Calculations on EuCo2Si2 [I4/mmm, no. 139] ((001)-plane biaxial strain: -2%) with LDA (VWN) (remark: doubtful) yield a DOS near E_F (about ±0.2 eV) of 0.855 states/eV per atom and a spin polarization P close to the Fermi level of 44.22 %.